Simulation summary

Mn at the Σ9 (221)[1-10] symmetric tilt grain boundary in fcc Cu, substituting for Cu 3.4 Å from the boundary plane, one solute atom per 0.77 nm²; r²SCAN (remark: this method missed its lab check); E_seg relative to a substitutional site in bulk Cu (negative if bound): -0.03 eV